{"formula": "La3In3Sc2O12", "sg": "R3", "xc": "DFT (r2SCAN)", "alloy formation enthalpy from the R-3 parent compounds In3ScO6 and La3ScO6 [meV per atom]": 49.37}